{"compound": "Sn3PdBa", "space_group": "No. 107", "system": "(1 0 0) slab, film thickness 9.8 Å", "method": "DFT-PBEsol", "remark": "doubtful", "electronic DOS in a window of about ±0.2 eV centered on the Fermi energy [states/eV per atom]": 0.453}
{"compound": "Pt3Au2", "system": "(0001) film, about 12 Å thick ({111} on the underlying cubic axes), with Pd for the outermost Pt", "method": "PBEsol+SOC", "electronic DOS in a window of about ±0.2 eV centered on the Fermi energy [states/eV per atom]": 0.894}
{"compound": "MgAuZn2", "space_group": "I4/mmm", "system": "(100) surface, 10.1 Å film", "method": "hybrid DFT (HSE06)", "electronic DOS in a window of about ±0.2 eV centered on the Fermi energy [states/eV per atom]": 0.277}
{"compound": "ReB2-type tungsten diboride", "system": "(10-10) slab, film thickness 7.6 Å", "method": "DFT (LDA)", "electronic DOS in a window of about ±0.2 eV centered on the Fermi energy [states/eV per atom]": 0.296}
{"compound": "IrTa8", "space_group": "No. 139", "system": "(1 1 0) slab, film thickness 6.8 Å", "method": "hybrid DFT (HSE06)", "electronic DOS in a window of about ±0.2 eV centered on the Fermi energy [states/eV per atom]": 0.708}
{"compound": "RhCaSi", "space_group": "No. 129", "system": "(1 0 0) slab, film thickness 4.1 Å", "method": "DFT-PBEsol", "electronic DOS in a window of about ±0.2 eV centered on the Fermi energy [states/eV per atom]": 0.914}
{"compound": "GaVO2", "space_group": "No. 166", "system": "(11-20) slab, film thickness 4.1 Å", "method": "DFT-PBEsol", "electronic DOS in a window of about ±0.2 eV centered on the Fermi energy [states/eV per atom]": 0.432}
{"compound": "SnNiCuAg", "space_group": "No. 40", "method": "hybrid DFT (HSE06)", "electronic DOS in a window of about ±0.2 eV centered on the Fermi energy [states/eV per atom]": 0.283}